Calculated properties

Calculations on TiTa2Ge6 (space group C222) (+2.4% strain along [001], no Poisson relaxation) with DFT-r2SCAN (remark: doubtful) yield an energy relative to the unstrained cell of 9.977 meV/atom. Calculations on ScVSb (space group I4/mmm) with DFT-HSE06 yield a formation energy of -0.6 eV/atom. Calculations on AgScSe2 (space group Ama2) with DFT-HSE06 yield a calculated smallest direct gap of 1.922 eV. With DFT-PBEsol, we obtain for Mn4Rh4Ir3RuSi4 (space group P-43m) a magnetic moment of 1.2 μB/atom. Calculations on VNbO4 (space group Cmm2) (parallel spins) with LDA+U (remark: doubtful: the cell isn't fully relaxed) yield a volume of 11 Å³/atom. Calculations on palladium dihydride (PdH2) (space group Fm-3m) with PET-OMAD-S (machine-learned potential) yield a bulk modulus of 180 GPa. With PET-OMat-S (machine-learned potential), we obtain for Si3Nb4N7 (space group R-3m) (P = 6 GPa) a volume of 10 Å³/atom. Calculations on ordered Ga0.5Al0.5N (space group Cm) ((100)-plane biaxial strain: -0.75%) with DFT-r2SCAN yield a hole mass (harmonic mean over directions) of 0.646 m_e, an energy relative to the unstrained cell of 1.945 meV/atom and a mean in-plane stress, positive in tension of -3.622 GPa. Calculations on ordered InP0.375Sb0.625 (space group Cm) (Cm atomic arrangement with 42% mixed pairs) with PET-OMat-S (machine-learned potential) yield an energy relative to the Cm order with 54% unlike pairs of 5.059 meV/atom. With DFT-PBEsol, we obtain for ordered In0.5Al0.5P (space group P-4m2) (P = 2 GPa) a volume of 22 Å³/atom. Calculations on Zr8Cr (space group I4/mmm) with DFT-HSE06 yield a formation energy of 0.3 eV/atom. Calculations on Ir5CoAl4 (space group P4/mmm) ((001)-plane biaxial strain: +0.5%) with PBEsol+DMFT yield a calculated band gap of 0.0 eV. With r²SCAN+rVV10, we obtain for C6H8Cl2N2Ni (space group P2/c) (P = 4.5 GPa) a lowest optical phonon at the zone centre (negative if imaginary) of -37.08 cm⁻¹. Calculations on Pb2HgO2Cl2 (space group C2/m) ((010)-plane biaxial strain: +1.2%) with r²SCAN+rVV10 yield a lattice constant a of 11.94 Å, a lattice constant b of 3.866 Å, a density of 7.786 g/cm³, a mean distance to the nearest neighbour of 2.424 Å and a strain normal to the (010) plane of -1.156 %. Calculations on Sr2ZrPtO6 (space group I4/m) with SevenNet-l3i5+D3(BJ) (machine-learned potential) (remark: without LO-TO splitting) yield a highest zone-center phonon of 810 cm-1. With DFT-HSE06, we obtain for RbYIn2Br6 (space group R3) ((10-10)-plane biaxial strain: -0.8%) a calculated smallest direct gap of 4.248 eV.